Relaxed structures from a DFT study of the reaction O-H* + O-AlMe2* → (O)2AlMe* + CH4 (later ligand exchange; following O-H* + AlMe3 → O-AlMe2* + CH4; the grafted Al is bonded to one O and one OH of the surface) on hydroxylated monoclinic HfO2(-111), with 2.3 terminal OH and 2.3 bridging OH per nm²

They can include metastable forms, forms that only their symmetry keeps from distorting, and reference structures, such as a clean host or a free molecule. Many lattices were held, and may come from another functional. Learned potentials proposed many of the starting structures, and made any amorphous part.

A slab (1 Al, 2 C, 17 H, 36 Hf and 78 O atoms), relaxed in r2SCAN+rVV10 with the first 45 atoms held:
134
Lattice="11.8704 0 0 -4.9449 11.0328 0 0 0 27.5" pbc="T T F"
H 5.751 0.775 6.004
H 0.148 4.439 6
H 6.411 8.122 6.001
O 6.536 0.742 6.556
O 0.933 4.409 6.553
O 7.196 8.091 6.554
H 7.313 2.317 6.789
H 1.708 5.995 6.787
H -3.897 9.674 6.787
O 7.827 3.063 7.194
O 2.221 6.74 7.193
O -3.384 10.418 7.194
O 10.59 0.437 7.717
O 4.985 4.115 7.717
O -0.62 7.793 7.717
O 4.18 0.523 7.891
O -1.425 4.201 7.891
O 4.84 7.878 7.891
O 1.743 1.992 8.309
Hf 9.5 2.307 8.263
O 8.008 5.67 8.308
Hf 3.895 5.984 8.263
O 2.403 9.348 8.307
Hf -1.71 9.662 8.263
Hf 6.26 0.164 8.485
O 8.253 0.694 8.528
Hf 3.756 2.563 8.468
Hf 0.655 3.841 8.484
O 2.648 4.372 8.528
Hf -1.849 6.241 8.467
Hf 6.92 7.519 8.484
O -2.957 8.05 8.527
Hf 4.416 9.918 8.467
Hf 0.508 0.409 8.787
Hf 6.774 4.087 8.787
Hf 1.168 7.764 8.787
O 5.817 2.115 9.188
O 0.213 5.793 9.187
O 6.478 9.47 9.187
O -0.555 2.245 9.378
O 5.71 5.923 9.378
O 0.105 9.6 9.378
O 8.502 3.201 9.728
O 2.897 6.879 9.728
O -2.708 10.556 9.728
O 3.697 2.766 10.434
O -1.904 6.442 10.434
O 4.362 10.122 10.435
O 6.609 0.146 10.784
O 1.006 3.828 10.782
O 7.273 7.517 10.787
O 0.208 0.294 10.94
O 6.468 3.978 10.94
O 0.865 7.652 10.937
Hf 5.491 1.982 11.292
Hf -0.11 5.655 11.292
Hf 6.147 9.334 11.291
Hf -0.27 2.279 11.543
Hf 0.388 9.63 11.542
O 4.223 0.412 11.613
O -1.379 4.091 11.618
Hf 5.994 5.962 11.56
O 4.881 7.771 11.601
O 9.625 1.681 11.674
O 4.02 5.36 11.682
O -1.597 9.039 11.671
Hf -2.697 10.856 11.747
Hf 8.509 3.499 11.752
Hf 2.911 7.171 11.759
Hf 8.358 0.12 11.979
Hf 2.754 3.795 11.983
Hf -2.85 7.464 11.98
O 1.767 1.798 12.35
O 8.03 5.481 12.339
O 2.422 9.149 12.352
O 7.235 1.952 12.492
O 1.634 5.628 12.503
O -3.982 9.307 12.535
O 4.541 3.004 12.836
O -1.053 6.688 12.837
O 5.212 10.353 12.846
O -0.282 2.524 13.574
O 5.98 6.25 13.586
O 0.356 9.868 13.575
O 8.803 3.517 13.911
O 3.206 7.199 13.942
O -2.412 10.882 13.908
O 2.42 3.654 14.08
O -3.165 7.344 14.078
O 3.075 11.023 14.061
Hf 1.465 1.69 14.507
Hf 7.716 5.363 14.504
Hf 2.123 9.036 14.497
O 5.584 1.381 14.722
O -0.012 5.069 14.716
Hf -3.623 9.294 14.742
Hf 7.584 1.925 14.785
Hf 4.488 3.206 14.802
Hf 1.987 5.607 14.795
Hf -1.111 6.879 14.802
O 6.268 8.76 14.833
Hf 5.143 10.579 14.806
O 0.251 0.092 15.008
Hf -1.267 3.473 15.028
O 6.497 3.748 14.962
O 0.893 7.448 15.003
Hf -0.603 10.826 15.035
Hf 5.012 7.139 15.131
O 9.656 1.568 15.401
O 4.047 5.226 15.408
O -1.601 8.938 15.442
O 3.905 9.06 15.522
O 3.258 1.655 15.57
O -2.332 5.334 15.557
O 6.747 6.315 16.026
O 0.415 2.722 16.088
O 1.069 10.07 16.087
H 0.927 3.479 16.488
H 1.587 10.823 16.486
O 7.289 1.328 16.712
O 1.678 5.023 16.723
O -3.872 8.733 16.825
H -3.001 8.764 17.243
H 8.074 1.291 17.267
H 2.46 4.982 17.281
H 4.177 7.367 17.42
Al 7.006 7.314 17.459
C 5.09 7.766 17.9
H 4.87 8.824 18.06
H 9.061 6.256 18.592
C 8.051 6.54 18.916
H 5.045 7.277 18.885
H 7.584 5.627 19.302
H 8.169 7.216 19.772

A slab (1 Al, 2 C, 17 H, 36 Hf and 78 O atoms), relaxed in r2SCAN+rVV10 with the first 45 atoms held:
134
Lattice="11.8704 0 0 -4.9449 11.0328 0 0 0 27.5" pbc="T T F"
H 5.751 0.775 6.004
H 0.148 4.439 6
H 6.411 8.122 6.001
O 6.536 0.742 6.556
O 0.933 4.409 6.553
O 7.196 8.091 6.554
H 7.313 2.317 6.789
H 1.708 5.995 6.787
H -3.897 9.674 6.787
O 7.827 3.063 7.194
O 2.221 6.74 7.193
O -3.384 10.418 7.194
O 10.59 0.437 7.717
O 4.985 4.115 7.717
O -0.62 7.793 7.717
O 4.18 0.523 7.891
O -1.425 4.201 7.891
O 4.84 7.878 7.891
O 1.743 1.992 8.309
Hf 9.5 2.307 8.263
O 8.008 5.67 8.308
Hf 3.895 5.984 8.263
O 2.403 9.348 8.307
Hf -1.71 9.662 8.263
Hf 6.26 0.164 8.485
O 8.253 0.694 8.528
Hf 3.756 2.563 8.468
Hf 0.655 3.841 8.484
O 2.648 4.372 8.528
Hf -1.849 6.241 8.467
Hf 6.92 7.519 8.484
O -2.957 8.05 8.527
Hf 4.416 9.918 8.467
Hf 0.508 0.409 8.787
Hf 6.774 4.087 8.787
Hf 1.168 7.764 8.787
O 5.817 2.115 9.188
O 0.213 5.793 9.187
O 6.478 9.47 9.187
O -0.555 2.245 9.378
O 5.71 5.923 9.378
O 0.105 9.6 9.378
O 8.502 3.201 9.728
O 2.897 6.879 9.728
O -2.708 10.556 9.728
O 3.697 2.766 10.434
O -1.903 6.442 10.434
O 4.362 10.122 10.435
O 6.609 0.146 10.784
O 1.007 3.828 10.783
O 7.273 7.517 10.788
O 0.208 0.294 10.939
O 6.468 3.978 10.94
O 0.865 7.652 10.937
Hf 5.491 1.982 11.292
Hf -0.109 5.655 11.292
Hf 6.147 9.334 11.291
Hf -0.27 2.279 11.543
Hf 0.388 9.63 11.542
O 4.223 0.412 11.613
O -1.379 4.091 11.617
Hf 5.994 5.963 11.561
O 4.881 7.771 11.601
O 9.625 1.681 11.674
O 4.021 5.361 11.682
O -1.597 9.039 11.671
Hf -2.697 10.856 11.747
Hf 8.509 3.499 11.752
Hf 2.911 7.171 11.759
Hf 8.358 0.12 11.979
Hf 2.754 3.796 11.983
Hf -2.849 7.464 11.98
O 1.767 1.798 12.349
O 8.031 5.481 12.34
O 2.423 9.149 12.352
O 7.236 1.952 12.492
O 1.635 5.628 12.504
O -3.981 9.307 12.534
O 4.541 3.004 12.836
O -1.053 6.687 12.837
O 5.212 10.353 12.846
O -0.281 2.526 13.573
O 5.98 6.25 13.587
O 0.357 9.867 13.575
O 8.803 3.518 13.911
O 3.206 7.2 13.942
O -2.411 10.883 13.908
O 2.421 3.654 14.08
O -3.165 7.344 14.078
O 3.075 11.023 14.062
Hf 1.465 1.691 14.507
Hf 7.717 5.364 14.505
Hf 2.124 9.036 14.498
O 5.585 1.381 14.721
O -0.011 5.07 14.717
Hf -3.622 9.295 14.741
Hf 7.584 1.926 14.785
Hf 4.488 3.206 14.802
Hf 1.989 5.607 14.795
Hf -1.111 6.879 14.803
O 6.268 8.761 14.832
Hf 5.143 10.58 14.806
O 0.251 0.093 15.007
Hf -1.266 3.474 15.029
O 6.498 3.748 14.962
O 0.893 7.449 15.004
Hf -0.603 10.826 15.035
Hf 5.013 7.139 15.132
O 9.656 1.569 15.401
O 4.05 5.226 15.407
O -1.6 8.938 15.441
O 3.906 9.06 15.524
O 3.258 1.655 15.57
O -2.331 5.334 15.557
O 6.749 6.316 16.026
O 0.416 2.722 16.088
O 1.069 10.07 16.088
H 0.929 3.478 16.488
H 1.587 10.823 16.487
O 7.289 1.331 16.713
O 1.685 5.019 16.723
O -3.873 8.74 16.824
H -3.003 8.773 17.242
H 8.074 1.293 17.267
H 2.469 4.975 17.278
H 4.185 7.352 17.425
Al 7.01 7.317 17.459
C 5.093 7.761 17.904
H 4.864 8.818 18.062
H -2.795 6.272 18.576
C 8.068 6.55 18.911
H 5.052 7.274 18.89
H 7.609 5.635 19.301
H 8.191 7.226 19.765

A slab (1 Al, 2 C, 17 H, 36 Hf and 78 O atoms), relaxed in r2SCAN+rVV10 with the first 45 atoms held:
134
Lattice="11.8704 0 0 -4.9449 11.0328 0 0 0 27.5" pbc="T T F"
H 5.751 0.775 6.004
H 0.148 4.439 6
H 6.411 8.122 6.001
O 6.536 0.742 6.556
O 0.933 4.409 6.553
O 7.196 8.091 6.554
H 7.313 2.317 6.789
H 1.708 5.995 6.787
H -3.897 9.674 6.787
O 7.827 3.063 7.194
O 2.221 6.74 7.193
O -3.384 10.418 7.194
O 10.59 0.437 7.717
O 4.985 4.115 7.717
O -0.62 7.793 7.717
O 4.18 0.523 7.891
O -1.425 4.201 7.891
O 4.84 7.878 7.891
O 1.743 1.992 8.309
Hf 9.5 2.307 8.263
O 8.008 5.67 8.308
Hf 3.895 5.984 8.263
O 2.403 9.348 8.307
Hf -1.71 9.662 8.263
Hf 6.26 0.164 8.485
O 8.253 0.694 8.528
Hf 3.756 2.563 8.468
Hf 0.655 3.841 8.484
O 2.648 4.372 8.528
Hf -1.849 6.241 8.467
Hf 6.92 7.519 8.484
O -2.957 8.05 8.527
Hf 4.416 9.918 8.467
Hf 0.508 0.409 8.787
Hf 6.774 4.087 8.787
Hf 1.168 7.764 8.787
O 5.817 2.115 9.188
O 0.213 5.793 9.187
O 6.478 9.47 9.187
O -0.555 2.245 9.378
O 5.71 5.923 9.378
O 0.105 9.6 9.378
O 8.502 3.201 9.728
O 2.897 6.879 9.728
O -2.708 10.556 9.728
O 3.697 2.771 10.436
O -1.902 6.441 10.433
O 4.362 10.123 10.435
O 6.609 0.147 10.784
O 1.009 3.827 10.785
O 7.272 7.518 10.786
O 0.209 0.295 10.939
O 6.467 3.978 10.94
O 0.866 7.652 10.937
Hf 5.49 1.983 11.293
Hf -0.106 5.653 11.29
Hf 6.147 9.334 11.291
Hf -0.269 2.279 11.542
Hf 0.389 9.631 11.542
O 4.223 0.411 11.611
O -1.376 4.089 11.616
Hf 5.993 5.964 11.563
O 4.879 7.771 11.598
O 9.627 1.681 11.674
Hf 8.509 3.498 11.75
O 4.02 5.361 11.689
O -1.595 9.037 11.672
Hf -2.695 10.853 11.745
Hf 2.91 7.171 11.761
Hf 8.359 0.12 11.979
Hf 2.753 3.797 11.993
Hf -2.851 7.463 11.975
O 8.034 5.479 12.334
O 1.77 1.796 12.35
O 2.423 9.151 12.351
O 7.236 1.953 12.492
O 1.633 5.63 12.508
O -3.982 9.307 12.532
O 4.534 2.998 12.841
O -1.053 6.679 12.832
O 5.213 10.354 12.845
O -0.275 2.527 13.576
O 5.993 6.263 13.583
O 0.357 9.869 13.575
O 8.811 3.518 13.908
O 3.205 7.212 13.949
O -2.41 10.878 13.905
O 2.407 3.649 14.098
O -3.163 7.345 14.071
O 3.079 11.025 14.061
Hf 1.475 1.681 14.498
Hf 7.717 5.363 14.498
Hf 2.126 9.039 14.5
O 5.591 1.375 14.726
Hf -3.624 9.292 14.739
Hf 7.586 1.925 14.787
Hf 4.49 3.203 14.807
O -0.005 5.073 14.752
Hf 2.009 5.617 14.813
Hf -1.112 6.883 14.791
O 6.267 8.759 14.826
Hf 5.145 10.579 14.806
O 0.253 0.093 15.008
Hf -1.266 3.475 15.021
O 6.505 3.744 14.954
O 0.887 7.455 14.998
Hf -0.601 10.824 15.038
Hf 5.014 7.138 15.141
O 4.074 5.21 15.34
O 9.663 1.573 15.406
O -1.605 8.936 15.445
O 3.908 9.067 15.528
O 3.259 1.643 15.57
O -2.33 5.337 15.556
O 6.76 6.31 16.021
O 0.426 2.717 16.102
O 1.067 10.067 16.094
H 0.973 3.416 16.516
H 1.587 10.82 16.491
O 7.294 1.326 16.713
O 1.834 5.249 16.788
O -3.89 8.742 16.825
H 8.081 1.296 17.266
H 1.087 5.568 17.3
H -3.027 8.784 17.255
H 4.18 7.193 17.41
Al 6.998 7.313 17.453
C 5.057 7.703 17.856
H 4.757 8.745 17.98
H 9.055 6.269 18.588
C 8.053 6.572 18.922
H 5.05 7.246 18.858
H 7.584 5.676 19.344
H 8.191 7.273 19.753

A slab (1 Al, 2 C, 17 H, 36 Hf and 78 O atoms), relaxed in r2SCAN+rVV10 with the first 45 atoms held:
134
Lattice="11.8704 0 0 -4.9449 11.0328 0 0 0 27.5" pbc="T T F"
H 5.751 0.775 6.004
H 0.148 4.439 6
H 6.411 8.122 6.001
O 6.536 0.742 6.556
O 0.933 4.409 6.553
O 7.196 8.091 6.554
H 7.313 2.317 6.789
H 1.708 5.995 6.787
H -3.897 9.674 6.787
O 7.827 3.063 7.194
O 2.221 6.74 7.193
O -3.384 10.418 7.194
O 10.59 0.437 7.717
O 4.985 4.115 7.717
O -0.62 7.793 7.717
O 4.18 0.523 7.891
O -1.425 4.201 7.891
O 4.84 7.878 7.891
O 1.743 1.992 8.309
Hf 9.5 2.307 8.263
O 8.008 5.67 8.308
Hf 3.895 5.984 8.263
O 2.403 9.348 8.307
Hf -1.71 9.662 8.263
Hf 6.26 0.164 8.485
O 8.253 0.694 8.528
Hf 3.756 2.563 8.468
Hf 0.655 3.841 8.484
O 2.648 4.372 8.528
Hf -1.849 6.241 8.467
Hf 6.92 7.519 8.484
O -2.957 8.05 8.527
Hf 4.416 9.918 8.467
Hf 0.508 0.409 8.787
Hf 6.774 4.087 8.787
Hf 1.168 7.764 8.787
O 5.817 2.116 9.188
O 0.213 5.793 9.187
O 6.478 9.47 9.187
O -0.556 2.245 9.378
O 5.71 5.923 9.378
O 0.104 9.6 9.378
O 8.502 3.201 9.728
O 2.897 6.879 9.728
O -2.708 10.556 9.728
O 3.697 2.766 10.434
O -1.904 6.441 10.434
O 4.362 10.121 10.435
O 6.609 0.146 10.784
O 1.006 3.828 10.783
O 7.273 7.517 10.788
O 0.208 0.294 10.939
O 6.469 3.979 10.94
O 0.865 7.652 10.937
Hf 5.491 1.982 11.292
Hf -0.11 5.655 11.292
Hf 6.147 9.334 11.291
Hf -0.27 2.279 11.542
Hf 0.387 9.63 11.542
O 4.223 0.412 11.612
O -1.379 4.09 11.617
Hf 5.994 5.963 11.561
O 4.881 7.77 11.603
O 9.625 1.681 11.674
O 4.02 5.36 11.683
O -1.597 9.039 11.671
Hf -2.697 10.856 11.746
Hf 8.509 3.499 11.753
Hf 2.911 7.171 11.759
Hf 8.358 0.12 11.979
Hf 2.754 3.795 11.984
Hf -2.849 7.464 11.98
O 1.767 1.798 12.349
O 8.03 5.481 12.341
O 2.423 9.149 12.352
O 7.235 1.952 12.492
O 1.634 5.628 12.504
O -3.982 9.307 12.534
O 4.541 3.004 12.837
O -1.053 6.687 12.838
O 5.212 10.353 12.845
O -0.282 2.525 13.573
O 5.98 6.249 13.588
O 0.356 9.868 13.574
O 8.802 3.518 13.912
O 3.205 7.199 13.943
O -2.412 10.882 13.907
O 2.421 3.654 14.08
O -3.166 7.344 14.078
O 3.075 11.023 14.061
Hf 1.465 1.691 14.507
Hf 7.716 5.364 14.507
Hf 2.123 9.036 14.498
O 5.584 1.382 14.722
O -0.011 5.07 14.717
Hf -3.623 9.296 14.741
Hf 7.584 1.926 14.786
Hf 4.488 3.206 14.803
Hf 1.988 5.607 14.796
Hf -1.111 6.879 14.803
O 6.268 8.761 14.83
Hf 5.143 10.58 14.806
O 0.251 0.093 15.006
Hf -1.266 3.473 15.028
O 6.498 3.748 14.967
O 0.893 7.449 15.005
Hf -0.603 10.826 15.035
Hf 5.012 7.139 15.132
O 9.656 1.569 15.401
O 4.049 5.226 15.408
O -1.601 8.939 15.441
O 3.905 9.06 15.523
O 3.258 1.654 15.57
O -2.332 5.334 15.557
O 6.749 6.319 16.031
O 0.415 2.722 16.087
O 1.068 10.07 16.087
H 0.928 3.478 16.488
H 1.588 10.824 16.486
O 7.29 1.324 16.712
O 1.681 5.021 16.724
O -3.875 8.745 16.823
H -3.006 8.779 17.243
H 8.077 1.283 17.264
H 2.464 4.975 17.28
H 4.185 7.342 17.434
Al 7.007 7.325 17.462
C 5.09 7.775 17.9
H 4.853 8.834 18.028
H -2.793 6.332 18.632
C 8.054 6.586 18.935
H 5.054 7.317 18.901
H 7.608 5.663 19.323
H 8.135 7.274 19.785

A slab (1 Al, 2 C, 17 H, 36 Hf and 78 O atoms), relaxed in r2SCAN+rVV10 with the first 45 atoms held:
134
Lattice="11.8704 0 0 -4.9449 11.0328 0 0 0 27.5" pbc="T T F"
H 5.751 0.775 6.004
H 0.148 4.439 6
H 6.411 8.122 6.001
O 6.536 0.742 6.556
O 0.933 4.409 6.553
O 7.196 8.091 6.554
H 7.313 2.317 6.789
H 1.708 5.995 6.787
H -3.897 9.674 6.787
O 7.827 3.063 7.194
O 2.221 6.74 7.193
O -3.384 10.418 7.194
O 10.59 0.437 7.717
O 4.985 4.115 7.717
O -0.62 7.793 7.717
O 4.18 0.523 7.891
O -1.425 4.201 7.891
O 4.84 7.878 7.891
O 1.743 1.992 8.309
Hf 9.5 2.307 8.263
O 8.008 5.67 8.308
Hf 3.895 5.984 8.263
O 2.403 9.348 8.307
Hf -1.71 9.662 8.263
Hf 6.26 0.164 8.485
O 8.253 0.694 8.528
Hf 3.756 2.563 8.468
Hf 0.655 3.841 8.484
O 2.648 4.372 8.528
Hf -1.849 6.241 8.467
Hf 6.92 7.519 8.484
O -2.957 8.05 8.527
Hf 4.416 9.918 8.467
Hf 0.508 0.409 8.787
Hf 6.774 4.087 8.787
Hf 1.168 7.764 8.787
O 5.817 2.116 9.188
O 0.213 5.793 9.187
O 6.478 9.47 9.187
O -0.556 2.245 9.378
O 5.71 5.923 9.378
O 0.104 9.6 9.378
O 8.502 3.201 9.728
O 2.897 6.879 9.728
O -2.708 10.556 9.728
O 3.697 2.766 10.434
O -1.904 6.441 10.434
O 4.362 10.121 10.435
O 6.609 0.146 10.784
O 1.006 3.828 10.783
O 7.273 7.517 10.788
O 0.208 0.294 10.939
O 6.468 3.978 10.939
O 0.865 7.652 10.937
Hf 5.491 1.982 11.292
Hf -0.11 5.654 11.292
Hf 6.147 9.334 11.291
Hf -0.27 2.279 11.543
Hf 0.387 9.63 11.542
O 4.223 0.412 11.611
O -1.379 4.09 11.618
Hf 5.994 5.962 11.561
O 4.881 7.77 11.602
O 9.625 1.681 11.674
O 4.02 5.36 11.683
O -1.597 9.039 11.671
Hf -2.697 10.856 11.747
Hf 8.508 3.498 11.752
Hf 2.911 7.171 11.759
Hf 8.358 0.119 11.979
Hf 2.754 3.795 11.984
Hf -2.85 7.464 11.98
O 1.767 1.798 12.349
O 8.03 5.48 12.339
O 2.423 9.148 12.352
O 7.235 1.951 12.492
O 1.634 5.628 12.504
O -3.982 9.307 12.535
O 4.541 3.004 12.837
O -1.054 6.687 12.836
O 5.212 10.353 12.846
O -0.283 2.523 13.574
O 5.98 6.251 13.587
O 0.357 9.869 13.574
O 8.802 3.517 13.911
O 3.206 7.199 13.943
O -2.412 10.882 13.907
O 2.42 3.654 14.08
O -3.166 7.343 14.077
O 3.075 11.023 14.061
Hf 1.464 1.69 14.508
Hf 7.716 5.363 14.504
Hf 2.123 9.036 14.497
O 5.584 1.381 14.723
O -0.011 5.069 14.714
Hf -3.623 9.294 14.741
Hf 7.584 1.925 14.785
Hf 4.488 3.205 14.804
Hf 1.988 5.607 14.796
Hf -1.111 6.878 14.801
O 6.268 8.76 14.834
Hf 5.143 10.579 14.806
O 0.252 0.092 15.008
Hf -1.267 3.473 15.028
O 6.497 3.748 14.961
O 0.892 7.448 15.003
Hf -0.604 10.825 15.035
Hf 5.013 7.139 15.133
O 9.656 1.568 15.401
O 4.048 5.225 15.409
O -1.6 8.938 15.439
O 3.905 9.06 15.523
O 3.258 1.654 15.57
O -2.331 5.333 15.556
O 6.75 6.314 16.026
O 0.415 2.723 16.088
O 1.067 10.068 16.088
H 0.926 3.48 16.489
H 1.587 10.82 16.488
O 7.288 1.33 16.713
O 1.676 5.025 16.725
O -3.87 8.731 16.825
H -2.999 8.763 17.241
H 8.074 1.301 17.267
H 2.458 4.981 17.284
H 4.183 7.338 17.43
Al 7.007 7.313 17.46
C 5.089 7.773 17.89
H 4.857 8.834 18.007
H 9.031 6.201 18.596
C 8.041 6.539 18.924
H 5.052 7.326 18.895
H 7.537 5.662 19.348
H 8.201 7.236 19.756

A slab (1 Al, 2 C, 17 H, 36 Hf and 78 O atoms), relaxed in r2SCAN+rVV10 with the first 45 atoms held:
134
Lattice="11.8704 0 0 -4.9449 11.0328 0 0 0 27.5" pbc="T T F"
H 5.751 0.775 6.004
H 0.148 4.439 6
H 6.411 8.122 6.001
O 6.536 0.742 6.556
O 0.933 4.409 6.553
O 7.196 8.091 6.554
H 7.313 2.317 6.789
H 1.708 5.995 6.787
H -3.897 9.674 6.787
O 7.827 3.063 7.194
O 2.221 6.74 7.193
O -3.384 10.418 7.194
O 10.59 0.437 7.717
O 4.985 4.115 7.717
O -0.62 7.793 7.717
O 4.18 0.523 7.891
O -1.425 4.201 7.891
O 4.84 7.878 7.891
O 1.743 1.992 8.309
Hf 9.5 2.307 8.263
O 8.008 5.67 8.308
Hf 3.895 5.984 8.263
O 2.403 9.348 8.307
Hf -1.71 9.662 8.263
Hf 6.26 0.164 8.485
O 8.253 0.694 8.528
Hf 3.756 2.563 8.468
Hf 0.655 3.841 8.484
O 2.648 4.372 8.528
Hf -1.849 6.241 8.467
Hf 6.92 7.519 8.484
O -2.957 8.05 8.527
Hf 4.416 9.918 8.467
Hf 0.508 0.409 8.787
Hf 6.774 4.087 8.787
Hf 1.168 7.764 8.787
O 5.817 2.116 9.188
O 0.213 5.793 9.187
O 6.478 9.47 9.187
O -0.556 2.245 9.378
O 5.71 5.923 9.378
O 0.104 9.6 9.378
O 8.502 3.201 9.728
O 2.897 6.879 9.728
O -2.708 10.556 9.728
O 3.706 2.783 10.432
O -1.911 6.452 10.437
O 4.376 10.142 10.441
O 6.622 0.153 10.786
O 1.002 3.829 10.775
O 7.279 7.51 10.782
O 0.204 0.295 10.944
O 6.475 3.982 10.939
O 0.863 7.656 10.938
Hf 5.494 1.98 11.291
Hf -0.121 5.657 11.289
Hf 6.159 9.331 11.293
Hf -0.268 2.281 11.543
Hf 6.001 5.963 11.535
Hf 0.39 9.642 11.535
O 4.216 0.419 11.573
O -1.386 4.089 11.608
O 4.879 7.768 11.574
O 9.632 1.674 11.712
O 4.028 5.363 11.696
Hf 2.903 7.172 11.744
O -1.588 9.045 11.7
Hf 8.508 3.506 11.767
Hf -2.703 10.854 11.754
Hf 8.363 0.111 11.994
Hf 2.751 3.798 11.976
Hf -2.856 7.475 12.003
O 1.765 1.808 12.339
O 2.441 9.149 12.34
O 8.017 5.484 12.377
O 7.238 1.957 12.5
O 1.622 5.621 12.49
O -3.984 9.302 12.528
O 4.542 3 12.838
O -1.07 6.675 12.843
O 5.214 10.273 12.897
O 0.439 9.988 13.539
O -0.269 2.561 13.571
O 5.998 6.329 13.563
O 8.805 3.532 13.93
O 3.173 7.181 13.894
O -2.371 10.939 13.909
O 8.044 0.006 14.083
O 2.433 3.668 14.076
O -3.182 7.361 14.111
Hf 1.474 1.706 14.5
Hf 2.118 9.049 14.484
Hf 7.715 5.415 14.57
O 5.613 1.431 14.734
O -0.017 5.072 14.724
Hf 7.602 1.951 14.788
Hf 4.495 3.216 14.802
Hf 1.956 5.606 14.787
Hf -1.113 6.896 14.807
Hf -3.489 9.332 14.833
Hf 5.157 10.594 14.843
O 0.254 0.104 14.924
Hf -1.262 3.479 15.035
O 6.497 3.8 14.979
Hf 4.934 7.087 15.028
O 0.905 7.453 14.983
Hf -0.564 10.866 15.027
O 6.296 8.763 15.209
O -1.42 8.943 15.221
O 9.679 1.566 15.409
O 4.041 5.258 15.412
O 3.899 9.01 15.496
O 3.277 1.685 15.574
O -2.339 5.341 15.579
O 0.419 2.718 16.091
O 6.682 6.413 16.089
O 1.1 10.092 16.08
H 0.934 3.469 16.497
H 1.622 10.837 16.485
O 7.316 1.368 16.719
O 1.682 5.017 16.715
O -3.521 8.891 16.745
Al 6.892 8.011 16.89
H 8.099 1.331 17.276
H 2.457 4.992 17.283
H 4.558 7.806 18.037
H 8.141 5.68 18.28
C 5.55 8.204 18.291
H -2.805 7.187 18.553
H 5.394 9.251 18.573
C 8.81 6.207 18.962
H -2.146 5.626 19.083
H 5.866 7.671 19.196
H 8.327 6.329 19.931

A slab (1 Al, 1 C, 13 H, 36 Hf and 78 O atoms), relaxed in r2SCAN+rVV10 with the first 45 atoms held:
129
Lattice="11.8704 0 0 -4.9449 11.0328 0 0 0 27.5" pbc="T T F"
H 5.751 0.775 6.004
H 0.148 4.439 6
H 6.411 8.122 6.001
O 6.536 0.742 6.556
O 0.933 4.409 6.553
O 7.196 8.091 6.554
H 7.313 2.317 6.789
H 1.708 5.995 6.787
H -3.897 9.674 6.787
O 7.827 3.063 7.194
O 2.221 6.74 7.193
O -3.384 10.418 7.194
O 10.59 0.437 7.717
O 4.985 4.115 7.717
O -0.62 7.793 7.717
O 4.18 0.523 7.891
O -1.425 4.201 7.891
O 4.84 7.878 7.891
O 1.743 1.992 8.309
Hf 9.5 2.307 8.263
O 8.008 5.67 8.308
Hf 3.895 5.984 8.263
O 2.403 9.348 8.307
Hf -1.71 9.662 8.263
Hf 6.26 0.164 8.485
O 8.253 0.694 8.528
Hf 3.756 2.563 8.468
Hf 0.655 3.841 8.484
O 2.648 4.372 8.528
Hf -1.849 6.241 8.467
Hf 6.92 7.519 8.484
O -2.957 8.05 8.527
Hf 4.416 9.918 8.467
Hf 0.508 0.409 8.787
Hf 6.774 4.087 8.787
Hf 1.168 7.764 8.787
O 5.817 2.116 9.188
O 0.213 5.793 9.187
O 6.478 9.47 9.187
O -0.556 2.245 9.378
O 5.71 5.923 9.378
O 0.104 9.6 9.378
O 8.502 3.201 9.728
O 2.897 6.879 9.728
O -2.708 10.556 9.728
O 3.702 2.762 10.437
O -1.916 6.419 10.431
O 4.358 10.132 10.434
O 6.622 0.169 10.798
O 1.002 3.826 10.778
O 7.257 7.495 10.772
O 0.199 0.302 10.92
O 6.464 3.969 10.929
O 0.869 7.646 10.944
Hf 5.494 1.986 11.301
Hf -0.127 5.663 11.303
Hf 6.148 9.328 11.29
Hf -0.26 2.264 11.515
Hf 5.985 5.951 11.533
Hf 0.403 9.637 11.543
O 4.235 0.414 11.619
O 4.874 7.762 11.617
O 9.628 1.696 11.691
Hf 8.52 3.51 11.749
O -1.368 4.079 11.655
O 3.998 5.352 11.669
O -1.569 9.038 11.664
Hf -2.696 10.842 11.747
Hf 2.899 7.16 11.764
Hf 8.366 0.12 11.997
Hf 2.741 3.783 11.987
Hf -2.855 7.493 11.961
O 1.77 1.788 12.335
O 8.002 5.466 12.339
O 2.446 9.144 12.347
O -3.971 9.321 12.447
O 7.265 1.992 12.532
O 1.598 5.604 12.537
O 4.529 3.006 12.845
O -1.075 6.676 12.847
O 5.213 10.374 12.832
O -0.265 2.427 13.578
O 5.942 6.187 13.569
O 0.416 9.902 13.561
O 3.163 7.178 13.932
O -2.406 10.88 13.918
O -3.216 7.363 14.001
O 2.372 3.624 14.082
O 8.856 3.65 14.057
O 3.087 11.005 14.086
Hf 1.518 1.621 14.507
Hf 7.657 5.405 14.501
Hf 2.124 9.017 14.506
O 5.605 1.391 14.718
O 6.222 8.721 14.676
Hf 7.579 1.938 14.815
Hf 4.479 3.21 14.808
Hf 1.92 5.579 14.804
Hf -1.169 6.952 14.825
Hf 5.149 10.52 14.8
O -0.207 5.062 14.872
Hf -3.646 9.251 14.872
O 0.235 0.063 15.041
Hf -1.189 3.287 15.024
O 6.484 3.758 14.971
O 0.878 7.422 14.99
Hf -0.586 10.817 15.025
Hf 4.994 7.121 15.066
O -1.481 8.934 15.305
O 9.643 1.518 15.419
O 3.98 5.22 15.387
O 3.288 1.647 15.578
O 3.915 8.993 15.58
O 9.206 5.857 15.92
O 0.479 2.643 16.105
O 6.602 6.336 16.078
O 1.084 10.058 16.088
H 0.97 3.423 16.501
H 1.595 10.807 16.496
O 7.276 1.353 16.734
O 1.652 4.945 16.72
O -3.722 8.542 16.662
Al 8.044 6.851 17.053
H 8.051 1.3 17.302
H 2.444 4.903 17.264
C 8.155 6.247 18.893
H 8.135 5.154 18.969
H -2.794 6.586 19.378
H 7.325 6.624 19.501
